DFT results

Calculations on CuTi<sub>3</sub>S<sub>6</sub> [#148] with r2SCAN yield a small-sphere absorption in water over the 400–700 nm range of 15 μm²/μm³ and a small-sphere absorption in water over the 700–1350 nm range of 6.5 μm²/μm³.
Calculations on CuFeCrS4 [P4122] with r2SCAN yield a V<sub>zz</sub>(Cr) of 0.48 ×10²¹ V/m², an EFG asymmetry parameter η at the Cr site of 0.06, an absolute value of the nuclear quadrupole coupling constant of chromium of 1.75 MHz and a maximum chromium nuclear quadrupole resonance (NQR) frequency of 0.878 MHz.